SevenNet-0 (machine-learned potential) run on rhombohedral ordered Mg₀.₄Cd₀.₆Se₀.₆Te₀.₄ (R3m, no. 160) finished: average volume per atom = 31.2 A^3/atom
r²SCAN run on orthorhombic ordered NiGe₀.₅Si₀.₅ (Pmn2₁, no. 31) finished: electron-phonon mass enhancement parameter λ = 0.233, conduction-electron mean free path at 300 K = 13.01 nm
SOGGA11 run on tetragonal PdRuAs (P4/nmm, no. 129) finished: ΔHf = -0.28 eV/atom
B1WC run on trigonal ordered In₀.₃₇₅Ga₀.₆₂₅Se₀.₆₂₅S₀.₃₇₅ (P3m1, no. 156), +1.5% biaxial strain in the (0001) plane finished: calculated Eg^dir = 1.264 eV
GFN1-xTB (tight binding) run on trigonal AlGa₃In₂N₆ (P3m1, no. 156) (remark: without LO-TO splitting) finished: highest Γ-point phonon frequency = 545 cm⁻¹
HSE run on tetragonal SnIrCa (P4/nmm, no. 129), at 4.5 GPa finished: calculated electronic band gap = 0.00 eV
DFT-LDA run on CdSiBi2 (I-42d) (remark: without LO-TO splitting) finished: highest Γ-point phonon frequency = 305 cm⁻¹
r²SCAN run on Ti3Ni3InGa2 (Amm2) finished: average volume per atom = 14.4 A^3/atom
SCAN run on monoclinic TlNa₂KCl₄ (P2/m, no. 10) finished: harmonic average of the effective mass of holes over crystal directions = 1.465 m_0
evGW0@r2SCAN run on monoclinic ordered Pb₂CdS₁.₅Se₁.₅ (C2/m, no. 12) finished: calculated Eg^dir = 1.192 eV
GGA-PBEsol run on tetragonal Sn₂GaPtBa (I4mm, no. 107) finished: minimum optical phonon frequency ω_min at the Γ point (imaginary modes negative) = 66.97 cm⁻¹, phonon contribution to the basal-plane electrical resistivity at 300 K = 26.50 micro-ohm cm, e-ph resistivity at 300 K (I ∥ c) = 19.39 micro-ohm cm, electron-phonon mass enhancement parameter λ = 0.332, conduction-electron mean free path at 300 K = 11.46 nm
HSE run on monoclinic TiSn₂Te₆ (C2/m, no. 12) finished: calculated electronic band gap = 0.00 eV